First-principles data

DD-r2SCAN gives Ta_Ga in zinc blende GaAs (total magnetization (μB): 1 for q = +1, 2 for q = 0) (remark: such values missed their lab check) a lattice relaxation energy in charge state +1, starting from the relaxed structure of charge state 0 of 0.09 eV, a mean number of phonons emitted (Huang–Rhys factor) on relaxing in charge state +1 from the charge 0 geometry of 4.3, an effective mode energy in charge state +1, one-dimensional +1/0 configuration coordinate of 20 meV, a lattice relaxation energy in charge state 0, starting from the relaxed structure of charge state +1 of 0.09 eV, a mean number of phonons emitted (Huang–Rhys factor) on relaxing in charge state 0 from the charge +1 geometry of 4.3 and an effective mode energy in charge state 0, one-dimensional +1/0 configuration coordinate of 20 meV.
DD-r2SCAN gives the Be_Ga–V_N center in wurtzite GaN (total magnetization (μB): 0 for q = +2, 1 for q = +1) (remark: one charge is never the lowest (negative U); such values missed their lab check) a lattice relaxation energy in charge state +2, starting from the relaxed structure of charge state +1 of 0.98 eV, a mean number of phonons emitted (Huang–Rhys factor) on relaxing in charge state +2 from the charge +1 geometry of 43, an effective mode energy in charge state +2, one-dimensional +2/+1 configuration coordinate of 20 meV, a lattice relaxation energy in charge state +1, starting from the relaxed structure of charge state +2 of 1.04 eV, a mean number of phonons emitted (Huang–Rhys factor) on relaxing in charge state +1 from the charge +2 geometry of 42 and an effective mode energy in charge state +1, one-dimensional +2/+1 configuration coordinate of 22 meV.
DD-RSH-CAM predicts that Au_Ge in α-Ge (remark: an unsure finite-size correction; unreliable, as a larger cell changes the relaxation energy greatly; this method missed its lab check on levels) has a structural relaxation energy after a defect of charge 0 captures an electron of 0.17 eV.
DD-r2SCAN gives Zn_Hf in ordered Hf₀.₅Zr₀.₅O₂ (Pc, no. 7) (total magnetization (μB): 1 for q = -1, 0 for q = -2) (remark: one charge is never the lowest (negative U); such values missed their lab check) a lattice relaxation energy in charge state -1, starting from the relaxed structure of charge state -2 of 1.19 eV, a mean number of phonons emitted (Huang–Rhys factor) on relaxing in charge state -1 from the charge -2 geometry of 34, an effective mode energy in charge state -1, one-dimensional -1/-2 configuration coordinate of 30 meV, a lattice relaxation energy in charge state -2, starting from the relaxed structure of charge state -1 of 1.45 eV, a mean number of phonons emitted (Huang–Rhys factor) on relaxing in charge state -2 from the charge -1 geometry of 38 and an effective mode energy in charge state -2, one-dimensional -1/-2 configuration coordinate of 34 meV.
HISS predicts that K_Al in wurtzite AlN (total magnetization (μB): 0 for q = +2, 1 for q = +1) (remark: the spin is unsure; may be a broken-symmetry spin state; such values missed their lab check) has a lattice relaxation energy in charge state +2, starting from the relaxed structure of charge state +1 of 0.89 eV, a mean number of phonons emitted (Huang–Rhys factor) on relaxing in charge state +2 from the charge +1 geometry of 13, an effective mode energy in charge state +2, one-dimensional +2/+1 configuration coordinate of 60 meV, a lattice relaxation energy in charge state +1, starting from the relaxed structure of charge state +2 of 0.91 eV, a mean number of phonons emitted (Huang–Rhys factor) on relaxing in charge state +1 from the charge +2 geometry of 13 and an effective mode energy in charge state +1, one-dimensional +2/+1 configuration coordinate of 64 meV.
HISS predicts that the V_N–Hᵢ center in β-Si₃N₄ (P6₃/m, no. 176) (3-fold Si-coordinated N site, mean distance 1.73 Å, total magnetic moment 0 μB for q = 0 and 1 μB for q = -1, metastable configuration for q = -1) (remark: one charge is never the lowest (negative U); such values missed their lab check) has a lattice relaxation energy in charge state 0, starting from the relaxed structure of charge state -1 of 0.95 eV, a mean number of phonons emitted (Huang–Rhys factor) on relaxing in charge state 0 from the charge -1 geometry of 18, an effective mode energy in charge state 0, one-dimensional 0/-1 configuration coordinate of 45 meV, a lattice relaxation energy in charge state -1, starting from the relaxed structure of charge state 0 of 0.89 eV, a mean number of phonons emitted (Huang–Rhys factor) on relaxing in charge state -1 from the charge 0 geometry of 17 and an effective mode energy in charge state -1, one-dimensional 0/-1 configuration coordinate of 44 meV.
HISS predicts that the Hf_Al–Hᵢ center in α-Al₂O₃ (overall spin moment 0 μB when the defect charge is +2, 1 μB when it is +1, metastable arrangement when it is +1) (remark: one charge is never the lowest (negative U); the pair isn't bound at some charges; such values missed their lab check) has a lattice relaxation energy in charge state +2, starting from the relaxed structure of charge state +1 of 1.19 eV, a mean number of phonons emitted (Huang–Rhys factor) on relaxing in charge state +2 from the charge +1 geometry of 15, an effective mode energy in charge state +2, one-dimensional +2/+1 configuration coordinate of 68 meV, a lattice relaxation energy in charge state +1, starting from the relaxed structure of charge state +2 of 1.20 eV, a mean number of phonons emitted (Huang–Rhys factor) on relaxing in charge state +1 from the charge +2 geometry of 16 and an effective mode energy in charge state +1, one-dimensional +2/+1 configuration coordinate of 67 meV.
DD-r2SCAN gives Be_Zr in monoclinic ZrO₂ (overall spin moment 0 μB when the defect charge is 0, 1 μB when it is -1, metastable arrangement when it is 0) (remark: it has rearranged away from the named sites; the same atoms are lower as another defect; a lower electronic state was found; one charge is never the lowest (negative U); from an extrapolated curve; such values missed their lab check) a lattice relaxation energy in charge state -1, starting from the relaxed structure of charge state 0 of 4.41 eV and a mean number of phonons emitted (Huang–Rhys factor) on relaxing in charge state -1 from the charge 0 geometry of 120.
HSE06 hybrid DFT gives the S_O–V_Ga center in beta-Ga₂O₃ (Ga site: 4-fold O coordination, mean distance 1.84 Å, O site: 3-fold Ga coordination, mean distance 1.91 Å, net moment 1 μB (q = -2) and 0 μB (q = -3)) (remark: one charge is never the lowest (negative U); such values missed their lab check) a lattice relaxation energy in charge state -2, starting from the relaxed structure of charge state -3 of 1.00 eV, a mean number of phonons emitted (Huang–Rhys factor) on relaxing in charge state -2 from the charge -3 geometry of 27, an effective mode energy in charge state -2, one-dimensional -2/-3 configuration coordinate of 31 meV, a lattice relaxation energy in charge state -3, starting from the relaxed structure of charge state -2 of 1.00 eV, a mean number of phonons emitted (Huang–Rhys factor) on relaxing in charge state -3 from the charge -2 geometry of 27 and an effective mode energy in charge state -3, one-dimensional -2/-3 configuration coordinate of 30 meV.
HISS predicts that the Pt_Si–Cᵢ center in Si-I (overall spin moment 0 μB when the defect charge is 0, 1 μB when it is -1, metastable arrangement when it is -1) (remark: the same atoms are lower as another defect; the spin is unsure; such values missed their lab check) has a lattice relaxation energy in charge state 0, starting from the relaxed structure of charge state -1 of 0.07 eV, a mean number of phonons emitted (Huang–Rhys factor) on relaxing in charge state 0 from the charge -1 geometry of 3.2, an effective mode energy in charge state 0, one-dimensional 0/-1 configuration coordinate of 23 meV, a lattice relaxation energy in charge state -1, starting from the relaxed structure of charge state 0 of 0.07 eV, a mean number of phonons emitted (Huang–Rhys factor) on relaxing in charge state -1 from the charge 0 geometry of 3.1 and an effective mode energy in charge state -1, one-dimensional 0/-1 configuration coordinate of 24 meV.
HSE06 hybrid DFT gives Feᵢ in monoclinic HfO₂ (P2₁/c, no. 14) (total magnetization (μB): 2 for q = 0, 1 for q = -1) (remark: such values missed their lab check) a lattice relaxation energy in charge state 0, starting from the relaxed structure of charge state -1 of 0.79 eV, a mean number of phonons emitted (Huang–Rhys factor) on relaxing in charge state 0 from the charge -1 geometry of 32, an effective mode energy in charge state 0, one-dimensional 0/-1 configuration coordinate of 18 meV, a lattice relaxation energy in charge state -1, starting from the relaxed structure of charge state 0 of 1.05 eV, a mean number of phonons emitted (Huang–Rhys factor) on relaxing in charge state -1 from the charge 0 geometry of 35 and an effective mode energy in charge state -1, one-dimensional 0/-1 configuration coordinate of 24 meV.
HISS gives the In_Zn–V_O center in zincite (ZnO) (overall spin moment 0 μB when the defect charge is +3, 1 μB when it is +2, metastable arrangement when it is +2) (remark: one charge is never the lowest (negative U); the pair isn't bound at some charges; such values missed their lab check) a lattice relaxation energy in charge state +3, starting from the relaxed structure of charge state +2 of 1.65 eV.
DD-r2SCAN predicts that Cl_C in diamond (C) (total magnetization (μB): 2 for q = -1, 1 for q = -2) (remark: such values missed their lab check) has a lattice relaxation energy in charge state -1, starting from the relaxed structure of charge state -2 of 0.18 eV, a mean number of phonons emitted (Huang–Rhys factor) on relaxing in charge state -1 from the charge -2 geometry of 2.4, an effective mode energy in charge state -1, one-dimensional -1/-2 configuration coordinate of 74 meV, a lattice relaxation energy in charge state -2, starting from the relaxed structure of charge state -1 of 0.19 eV, a mean number of phonons emitted (Huang–Rhys factor) on relaxing in charge state -2 from the charge -1 geometry of 2.5 and an effective mode energy in charge state -2, one-dimensional -1/-2 configuration coordinate of 77 meV.
r2SCAN meta-GGA gives Mg_Si in 3C-SiC (F4̄3m, no. 216) (total magnetization (μB): 3 for q = +1, 2 for q = 0) (remark: such values missed their lab check) a lattice relaxation energy in charge state +1, starting from the relaxed structure of charge state 0 of 0.23 eV, a mean number of phonons emitted (Huang–Rhys factor) on relaxing in charge state +1 from the charge 0 geometry of 3.3, an effective mode energy in charge state +1, one-dimensional +1/0 configuration coordinate of 56 meV, a lattice relaxation energy in charge state 0, starting from the relaxed structure of charge state +1 of 0.19 eV, a mean number of phonons emitted (Huang–Rhys factor) on relaxing in charge state 0 from the charge +1 geometry of 2.5 and an effective mode energy in charge state 0, one-dimensional +1/0 configuration coordinate of 62 meV.
HISS predicts that Hg_Mg in MgO (Fm3̄m, no. 225) (total magnetization (μB): 0 for q = 0, 1 for q = -1) (remark: such values missed their lab check) has a lattice relaxation energy in charge state 0, starting from the relaxed structure of charge state -1 of 1.40 eV, a mean number of phonons emitted (Huang–Rhys factor) on relaxing in charge state 0 from the charge -1 geometry of 18, an effective mode energy in charge state 0, one-dimensional 0/-1 configuration coordinate of 73 meV, a lattice relaxation energy in charge state -1, starting from the relaxed structure of charge state 0 of 1.32 eV, a mean number of phonons emitted (Huang–Rhys factor) on relaxing in charge state -1 from the charge 0 geometry of 18 and an effective mode energy in charge state -1, one-dimensional 0/-1 configuration coordinate of 71 meV.
DD-r2SCAN gives Cu_Si in zinc blende Si₀.₅Ge₀.₅ (ordered alloy, total magnetic moment 0 μB for q = -1 and 1 μB for q = -2) (remark: the spin is unsure; such values missed their lab check) a lattice relaxation energy in charge state -1, starting from the relaxed structure of charge state -2 of 0.07 eV, a mean number of phonons emitted (Huang–Rhys factor) on relaxing in charge state -1 from the charge -2 geometry of 4.6, an effective mode energy in charge state -1, one-dimensional -1/-2 configuration coordinate of 15 meV, a lattice relaxation energy in charge state -2, starting from the relaxed structure of charge state -1 of 0.07 eV, a mean number of phonons emitted (Huang–Rhys factor) on relaxing in charge state -2 from the charge -1 geometry of 4.8 and an effective mode energy in charge state -2, one-dimensional -1/-2 configuration coordinate of 16 meV.
HISS predicts that V_B in hexagonal BN (overall spin moment 1 μB when the defect charge is -2, 0 μB when it is -3, metastable arrangement when it is -3) (remark: an unsure charge correction; such values missed their lab check) has a lattice relaxation energy in charge state -2, starting from the relaxed structure of charge state -3 of 0.64 eV, a mean number of phonons emitted (Huang–Rhys factor) on relaxing in charge state -2 from the charge -3 geometry of 15, an effective mode energy in charge state -2, one-dimensional -2/-3 configuration coordinate of 37 meV, a lattice relaxation energy in charge state -3, starting from the relaxed structure of charge state -2 of 0.56 eV, a mean number of phonons emitted (Huang–Rhys factor) on relaxing in charge state -3 from the charge -2 geometry of 14 and an effective mode energy in charge state -3, one-dimensional -2/-3 configuration coordinate of 34 meV.
HSE06 hybrid DFT predicts that the Hᵢ–Oᵢ center in bixbyite In₂O₃ (overall spin moment 0 μB when the defect charge is +1, 1 μB when it is 0, metastable arrangement when it is +1) (remark: a lower electronic state was found; one charge is never the lowest (negative U); such values missed their lab check) has a lattice relaxation energy in charge state +1, starting from the relaxed structure of charge state 0 of 2.53 eV.
DD-r2SCAN gives B on Ge's site in α-quartz GeO2 (P3121) (net spin 1 μB at charge 0 and 0 μB at charge -1) (remark: such values missed their lab check) a lattice relaxation energy in charge state 0, starting from the relaxed structure of charge state -1 of 1.64 eV and a lattice relaxation energy in charge state -1, starting from the relaxed structure of charge state 0 of 2.35 eV.
HISS predicts that Sb_In in zinc blende InP (F4̄3m, no. 216) (total magnetization (μB): 0 for q = +2, 1 for q = +1) (remark: such values missed their lab check) has a lattice relaxation energy in charge state +2, starting from the relaxed structure of charge state +1 of 0.31 eV, a mean number of phonons emitted (Huang–Rhys factor) on relaxing in charge state +2 from the charge +1 geometry of 11, an effective mode energy in charge state +2, one-dimensional +2/+1 configuration coordinate of 26 meV, a lattice relaxation energy in charge state +1, starting from the relaxed structure of charge state +2 of 0.31 eV, a mean number of phonons emitted (Huang–Rhys factor) on relaxing in charge state +1 from the charge +2 geometry of 12 and an effective mode energy in charge state +1, one-dimensional +2/+1 configuration coordinate of 25 meV.
HISS gives Ni_Y in cubic Y₂O₃ (Ia3̄, no. 206) (6-fold O-coordinated Y site, mean distance 2.28 Å, total magnetic moment 1 μB for q = +2 and 0 μB for q = +1, metastable configuration for q = +2) (remark: the same atoms are lower as another defect; such values missed their lab check) a lattice relaxation energy in charge state +2, starting from the relaxed structure of charge state +1 of 0.94 eV, a mean number of phonons emitted (Huang–Rhys factor) on relaxing in charge state +2 from the charge +1 geometry of 26, an effective mode energy in charge state +2, one-dimensional +2/+1 configuration coordinate of 30 meV, a lattice relaxation energy in charge state +1, starting from the relaxed structure of charge state +2 of 1.26 eV, a mean number of phonons emitted (Huang–Rhys factor) on relaxing in charge state +1 from the charge +2 geometry of 33 and an effective mode energy in charge state +1, one-dimensional +2/+1 configuration coordinate of 33 meV.
DD-r2SCAN predicts that Sb_Si in Si₂N₂O (Cmc2₁, no. 36) (total magnetization (μB): 1 for q = 0, 0 for q = -1) (remark: such values missed their lab check) has a lattice relaxation energy in charge state 0, starting from the relaxed structure of charge state -1 of 1.33 eV, a mean number of phonons emitted (Huang–Rhys factor) on relaxing in charge state 0 from the charge -1 geometry of 39, an effective mode energy in charge state 0, one-dimensional 0/-1 configuration coordinate of 29 meV, a lattice relaxation energy in charge state -1, starting from the relaxed structure of charge state 0 of 1.44 eV, a mean number of phonons emitted (Huang–Rhys factor) on relaxing in charge state -1 from the charge 0 geometry of 38 and an effective mode energy in charge state -1, one-dimensional 0/-1 configuration coordinate of 33 meV.
HSE06 hybrid DFT gives the Hf_Si–Naᵢ center in low quartz (SiO₂) (total magnetization (μB): 1 for q = 0, 0 for q = -1) (remark: one charge is never the lowest (negative U); a lower electronic state was found; such values missed their lab check) a lattice relaxation energy in charge state 0, starting from the relaxed structure of charge state -1 of 2.98 eV and a lattice relaxation energy in charge state -1, starting from the relaxed structure of charge state 0 of 2.85 eV.